DFT results

We ran HSE on AgCuHgS4Si (No. 7) and found that its mixing energy relative to Cu2HgSiS4 and Ag2HgSiS4 in the Pmn21 structure is 4.411 meV atom⁻¹.
We ran HSE on Ag3CuHg2S8Si2 (No. 1) and found that its mixing energy relative to Cu2HgSiS4 and Ag2HgSiS4 in the Pmn21 structure is 6.852 meV atom⁻¹.